First-principles data

Task: estimate the r²SCAN-D4//ωB97X-D3(BJ) result for electron-impact ion-pair formation from gas-phase AuCl(NH3) producing AuCl⁻ and NH3⁺ (remark: not checked against measurements).
Answer: 0 K thermochemical threshold energy 9.74 eV

Task: estimate the PBE0-D3(BJ)//ωB97X-D3(BJ) result for the gas-phase dissociative electron attachment e⁻ + Htfac → CF3C(OH)CHC(O)CH2⁻ (rearranged) + H (parent molecule: trifluoroacetylacetone (enol)) (remark: not checked against measurements).
Answer: 0 K thermochemical threshold energy 1.06 eV

Task: estimate the PBE0-D3(BJ)//ωB97X-D3(BJ) result for the gas-phase dissociative electron attachment e⁻ + BH(NMe2)2 → B(NMe2)2 + H⁻ (remark: not checked against measurements).
Answer: 0 K thermochemical threshold energy 3.73 eV

Task: estimate the B2GP-PLYP-D3(BJ)//ωB97X-D3(BJ) result for the F⁻ + FeF2⁺ ion-pair channel of gas-phase FeF3 under electron impact (remark: not checked against measurements).
Answer: 0 K thermochemical threshold energy 10.98 eV

Q: What does B2GP-PLYP-D3(BJ)//ωB97X-D3(BJ) give for the gas-phase dissociative ionization e⁻ + SiEt2Cl → SiEtCl + C2H5⁺ + 2 e⁻ (remark: not checked against measurements)?
A: The 0 K thermochemical threshold energy is 10.33 eV.

Task: estimate the r²SCAN-D4//ωB97X-D3(BJ) result for the gas-phase dissociative ionization e⁻ + Ni(C2Me2)(CO)2 → Ni(C2Me2)(CO)⁺ + CO + 2 e⁻ (C2Me2: 2-butyne) (remark: not checked against measurements; the double hybrid and the other functionals disagree).
Answer: 0 K thermochemical threshold energy 9.23 eV

Q: What does CCSD(T)//ωB97X-D3(BJ) give for dissociative electron attachment to gas-phase SnS2 yielding SnS⁻ + S (remark: not checked against measurements)?
A: The 0 K thermochemical threshold energy is 1.36 eV.

Task: estimate the PBE0-D3(BJ)//ωB97X-D3(BJ) result for the gas-phase dissociative electron attachment e⁻ + SiHClBrI → SiClBrI⁻ + H (remark: not checked against measurements).
Answer: 0 K thermochemical threshold energy 0.50 eV

Q: What does CCSD(T)//ωB97X-D3(BJ) give for the gas-phase dissociative electron attachment e⁻ + SnH2(vinyl) → SnH(vinyl) + H⁻ (remark: not checked against measurements)?
A: The 0 K thermochemical threshold energy is 1.18 eV.

Q: What does PBE0-D3(BJ)//ωB97X-D3(BJ) give for dissociative electron attachment to gas-phase PtCl4 yielding PtCl3⁻ + Cl (remark: not checked against measurements)?
A: The 0 K thermochemical threshold energy is -2.07 eV.

Task: estimate the PBE0-D3(BJ)//ωB97X-D3(BJ) result for the gas-phase dissociative ionization e⁻ + BH(OMe) → BH + OCH3⁺ (rearranged) + 2 e⁻ (remark: not checked against measurements).
Answer: 0 K thermochemical threshold energy 12.63 eV

Task: estimate the PBE0-D3(BJ)//ωB97X-D3(BJ) result for the MoOCl + H⁻ channel of DEA to gaseous Mo(O)HCl (remark: not checked against measurements).
Answer: 0 K thermochemical threshold energy 2.22 eV

Q: What does ωB97M-V//ωB97X-D3(BJ) give for the gas-phase ion-pair formation e⁻ + TiCp2Me2 → TiCpMe2⁺ + Cp⁻ + e⁻ (remark: not checked against measurements)?
A: The 0 K thermochemical threshold energy is 8.05 eV.

Task: estimate the r²SCAN-D4//ωB97X-D3(BJ) result for the gas-phase dissociative ionization e⁻ + GeMe3Et → GeMe2Et + CH3⁺ + 2 e⁻ (remark: not checked against measurements).
Answer: 0 K thermochemical threshold energy 13.31 eV

Task: estimate the B2GP-PLYP-D3(BJ)//ωB97X-D3(BJ) result for the gas-phase dissociative electron attachment e⁻ + AlBr3(py) → AlBr3⁻ + pyridine (py: pyridine) (remark: not checked against measurements).
Answer: 0 K thermochemical threshold energy 0.27 eV

Task: estimate the ωB97M-V//ωB97X-D3(BJ) result for the gas-phase dissociative ionization e⁻ + InMe(hfac) → InMe + hfac⁺ (rearranged) + 2 e⁻ (hfac: hexafluoroacetylacetonato) (remark: not checked against measurements).
Answer: 0 K thermochemical threshold energy 12.69 eV

Q: What does ωB97M-V//ωB97X-D3(BJ) give for the I⁻ + SiFBr⁺ ion-pair channel of gas-phase SiFBrI under electron impact (remark: not checked against measurements)?
A: The 0 K thermochemical threshold energy is 8.06 eV.

Q: What does PBE0-D3(BJ)//ωB97X-D3(BJ) give for the gas-phase dissociative ionization e⁻ + c-C3F6 → C3F5⁺ (SMILES F[C]1C(F)(F)C1(F)F) (rearranged) + F + 2 e⁻ (parent molecule: hexafluorocyclopropane)?
A: The 0 K thermochemical threshold energy is 11.44 eV.

Task: estimate the r²SCAN-D4//ωB97X-D3(BJ) result for dissociative ionization of gaseous Ru(C2H4)(CO)4 to Ru(C2H4)(CO)3⁺ + CO + 2e⁻ by electron impact (remark: not checked against measurements).
Answer: 0 K thermochemical threshold energy 9.03 eV

Q: What does r²SCAN-D4//ωB97X-D3(BJ) give for the H⁻ + OsH3⁺ ion-pair channel of gas-phase OsH4 under electron impact (remark: not checked against measurements)?
A: The 0 K thermochemical threshold energy is 10.87 eV.

Q: What does ωB97M-V//ωB97X-D3(BJ) give for the gas-phase dissociative ionization e⁻ + HiPr-amd → CH3CHNC(CH3)NHCH(CH3)2 + CH3⁺ + 2 e⁻ (parent molecule: N,N'-diisopropylacetamidine)?
A: The 0 K thermochemical threshold energy is 12.92 eV.

Q: What does B2GP-PLYP-D3(BJ)//ωB97X-D3(BJ) give for the F⁻ + WHF⁺ ion-pair channel of gas-phase WHF2 under electron impact (remark: not checked against measurements; a ground state's spin is unsure)?
A: The 0 K thermochemical threshold energy is 10.79 eV.

Task: estimate the ωB97M-V//ωB97X-D3(BJ) result for the gas-phase dissociative electron attachment e⁻ + InMe2(CH2Ph) → InMe(CH2Ph) + CH3⁻ (remark: not checked against measurements).
Answer: 0 K thermochemical threshold energy 2.63 eV

Q: What does CCSD(T)//ωB97X-D3(BJ) give for the gas-phase dissociative ionization e⁻ + MoOF3 → MoF3 + O⁺ + 2 e⁻ (remark: not checked against measurements; some of this molecule's thresholds have a large triples correction)?
A: The 0 K thermochemical threshold energy is 19.56 eV.